Simulation summary

O solute occupying an interstitial site at a Σ75 (3 -4 0)/(2 -11 10) asymmetric boundary in bcc Mo, θ = 52.2° (142 sites prescreened with a machine-learned potential, this one at rank 2 from the most stable, 0.67 solute atoms per square nanometre) was studied in RPBE (remark: not checked against measurements), where its segregation energy relative to the most stable bulk Mo site (negative = bound) equals -2.46 eV.